hafnium zirconium titanium nitride HfZrTi2N2 (#4), -1.2% biaxial strain parallel to (010) by PBE => average DOS within approximately ±0.4 eV of the Fermi level 0.515 states/eV per atom, E_strain 3.568 meV/atom, mean biaxial stress (tension positive) -2.850 GPa
Co-Ag-Cu compound CoAgCu (#156), -3% biaxial strain parallel to (0001) by PBE => average DOS within approximately ±0.4 eV of the Fermi level 0.758 states/eV per atom, largest on-site spin moment 1.632 Bohr magnetons, E_strain 24.93 meV/atom, mean biaxial stress (tension positive) -10.79 GPa
hafnium zirconium carbide Hf7ZrC8 (#12) by optB86b-vdW => average DOS within approximately ±0.4 eV of the Fermi level 0.144 states/eV per atom
cobalt nickel silicide CoNi3Si8 (#65), ε_biax = +1% in the (001) plane, all other strains zero by PBEsol => average DOS within approximately ±0.4 eV of the Fermi level 0.209 states/eV per atom, E_strain 3.044 meV/atom, mean biaxial stress (tension positive) 3.743 GPa
lanthanum iron aluminum oxide La3FeAl2O9 (#123) by PBEsol => average DOS within approximately ±0.4 eV of the Fermi level 0.186 states/eV per atom, spin polarisation near the Fermi level -58.66 %
VSiC2 (#156) by PBEsol => average DOS within approximately ±0.4 eV of the Fermi level 0.501 states/eV per atom
Mn-Ga-Al compound Mn2GaAl (#47), ferromagnetically ordered by PBE => average DOS within approximately ±0.4 eV of the Fermi level 0.551 states/eV per atom, spin polarisation near the Fermi level -37.93 %, largest on-site spin moment 2.392 Bohr magnetons
TiPt3Al8 (C222) by PBE => average DOS within approximately ±0.4 eV of the Fermi level 0.500 states/eV per atom
Li2Fe2PAs (#99), NM calculation by PBEsol => average DOS within approximately ±0.4 eV of the Fermi level 0.557 states/eV per atom
MoC (P63/mmc), on the lattice of MoN by revTPSS (remark: doubtful: the average over energy may be far from the value at the Fermi level itself, and can even change the other way) => average DOS within approximately ±0.4 eV of the Fermi level 0.336 states/eV per atom
Au-In-Sn compound Au2In3Sn (#166), ordered R-3m structure with 25% unlike-atom pairs by r2SCAN => average DOS within approximately ±0.4 eV of the Fermi level 0.327 states/eV per atom, total energy with respect to the R3m-ordered phase 4.433 meV/atom
Sr3Ru2O5Br2 (#139), ε_biax = +3% in the (001) plane, all other strains zero by PBE => average DOS within approximately ±0.4 eV of the Fermi level 0.646 states/eV per atom
ZnCo3C (Pm-3m), spins ferromagnetic by AM05 => average DOS within approximately ±0.4 eV of the Fermi level 0.959 states/eV per atom, spin polarisation near the Fermi level -23.14 %, largest on-site spin moment 0.245 Bohr magnetons
manganese molybdenum nitride MnMoN2 (#187), +1% biaxial strain parallel to (11-20) by PBEsol => average DOS within approximately ±0.4 eV of the Fermi level 0.466 states/eV per atom, largest on-site spin moment 2.074 Bohr magnetons, E_strain 3.952 meV/atom, mean biaxial stress (tension positive) 6.734 GPa
WGeSi (#72), +2.4% [010] uniaxial strain, lateral dimensions fixed by r2SCAN => average DOS within approximately ±0.4 eV of the Fermi level 0.156 states/eV per atom, E_strain 10.58 meV/atom, uniaxial normal stress (compression negative) 9.774 GPa
Sr2Au3Sb3O8 (#155) by PBE => average DOS within approximately ±0.4 eV of the Fermi level 0.362 states/eV per atom
PdPtGeSi (#6), -3.6% axial strain in the [001] direction by LDA => average DOS within approximately ±0.4 eV of the Fermi level 0.281 states/eV per atom
WTa3S3Se5 (#6) by PBE+D3(BJ) => average DOS within approximately ±0.4 eV of the Fermi level 0.503 states/eV per atom
In3B5N8 (#25), under an applied pressure of 1 GPa by LDA => average DOS within approximately ±0.4 eV of the Fermi level 0.225 states/eV per atom
tantalum tungsten germanide Ta6WGe7 (#12) by r2SCAN => average DOS within approximately ±0.4 eV of the Fermi level 0.522 states/eV per atom
hafnium tantalum oxide HfTa3O8 (#148), under an applied pressure of 3 GPa by r2SCAN => average DOS within approximately ±0.4 eV of the Fermi level 0.613 states/eV per atom
HfZr3Cr2N6 (P-3m1), on the lattice of HfZr3Mo2N6 by PBEsol (remark: doubtful) => average DOS within approximately ±0.4 eV of the Fermi level 0.742 states/eV per atom
zirconium cobalt germanide ZrCo6Ge6 (#191), +0.8% biaxial strain parallel to (11-20) by LDA => average DOS within approximately ±0.4 eV of the Fermi level 0.737 states/eV per atom, E_strain 2.193 meV/atom, mean biaxial stress (tension positive) 3.463 GPa
ruthenium gold aluminum boride Ru3AuAlB7 (#6), ε_biax = +2% in the (001) plane, all other strains zero by PBEsol => average DOS within approximately ±0.4 eV of the Fermi level 0.297 states/eV per atom, mean biaxial stress (tension positive) 10.52 GPa
TaNb3Co8 (R3m), -2% biaxial strain in the (0001) plane by PBE => average DOS within approximately ±0.4 eV of the Fermi level 1.512 states/eV per atom, spin polarisation near the Fermi level -1.48 %, largest on-site spin moment 0.081 Bohr magnetons, mean biaxial stress (tension positive) -9.933 GPa
iron mononitride (#139) by r2SCAN+rVV10 => average DOS within approximately ±0.4 eV of the Fermi level 0.814 states/eV per atom, largest on-site spin moment 2.801 Bohr magnetons
1T'-molybdenum ditelluride, +1.5% biaxial strain parallel to (001) by PBE+D3(BJ) => average DOS within approximately ±0.4 eV of the Fermi level 0.379 states/eV per atom, E_strain 5.173 meV/atom, mean biaxial stress (tension positive) 2.296 GPa
ruthenium cobalt nickel silicide RuCoNi2Si8 (#65) by RPBE => average DOS within approximately ±0.4 eV of the Fermi level 0.281 states/eV per atom
MnFeCo2Pt2Ni2 (#123), +1.2% biaxial strain parallel to (001) by r2SCAN => average DOS within approximately ±0.4 eV of the Fermi level 0.709 states/eV per atom, spin polarisation near the Fermi level -51.74 %, largest on-site spin moment 3.689 Bohr magnetons
Ag-Cu-Au compound Ag3CuAu8 (#21) by PBE+D3(BJ) (remark: doubtful) => average DOS within approximately ±0.4 eV of the Fermi level 0.289 states/eV per atom
Pd-Ni-Al compound PdNi5Al6 (#12), +0.75% biaxial strain parallel to (010) by LDA => average DOS within approximately ±0.4 eV of the Fermi level 0.406 states/eV per atom
zirconium tin sulfide Zr3SnS8 (#44), fixed Mo3SnS8 cell by rev-vdW-DF2 => average DOS within approximately ±0.4 eV of the Fermi level 0.293 states/eV per atom